Calculations on a Ta atom (bonded to 2 O at 2.01 to 2.02 Å and 4 N at 2.11 to 2.38 Å; bonded to the added O; in the electrode's outer plane) at interstitial O (1.9 Å into the amorphous HfO2 from the electrode's outer plane) in a stack of amorphous HfO₂ sandwiched between TaN(001) electrodes with 4.8 additional O atoms/nm² with PBEsol ΔSCF on r²SCAN geometries (remark: atoms' shifts narrowly missed their lab check; one small model of the interface; the stack has a lower, rebuilt form; includes a wider rearrangement of the stack) yield a Ta 4f chemical shift with respect to TaF₅ vapour (solid's binding energy from the Fermi level, vapour's from the vacuum level) of -11.19 eV, a ΔE_B(Ta 4f) relative to the electrode-interior average without the defect of 0.20 eV, a ΔE_init(Ta 4f) relative to the mean binding energy inside the electrode of the defect-free cell of -0.01 eV and a final-state (FS) part of the tantalum 4f photoemission shift from the average line inside the electrode before the defect is introduced of 0.21 eV.